Computed values

When Cr$_{3}$Fe$_{3}$Sn$_{2}$ [P-6m2] is calculated with MACE-MPA-0 (machine-learned potential), the mean atomic volume is 14 Å3/atom.
In experiments on PdSi (Pnma), the formation enthalpy is -57.7 kJ/mol (298 K). When PdSi [P2$_{1}$3] is calculated with AM05 (remark: doubtful: it includes the strain energy of another functional's geometry), the E$_{f}$ is -0.5 eV per atom.
We ran PBE0@PBE on K$_{2}$O$_{6}$SbTa [P4/mmm] and found that its calculated minimum direct energy gap is 3.726 eV.
When a free-standing 2D crystal of Hf$_{3}$S$_{4}$Se$_{2}$ (biaxial strain ε$_{∥}$ = +0.75%) is calculated with HSE06@PBE, the EA is 4.6 eV.
When HfN$_{5}$Nb$_{2}$WZr [Imm2] is calculated with DFT (r2SCAN), the density of states within about 0.2 eV of the Fermi energy is 0.333 states/eV per atom.
We ran DFT (PBEsol) on Sr2TiN2Br2 [I4/mmm] (at 20 GPa) and found that its cell parameter a is 3.941 Å, its c lattice constant is 14.20 Å, its calculated density is 6.188 g/cm^3, its average nearest-neighbor distance is 2.304 Å, its minimum distance from Sr to its nearest neighbors is 2.500 Å and its distance from strontium to the furthest atom in its first coordination sphere is 2.500 Å.
When In3GaTeSe3 [P3m1] (-1% uniaxial strain along [0001]) is calculated with PBE+D3(BJ), the mean atomic volume is 29 Å3/atom.
When GeNi$_{8}$Si$_{7}$ [Pm] is calculated with DFT (r2SCAN), the mean atomic volume is 12 Å3/atom.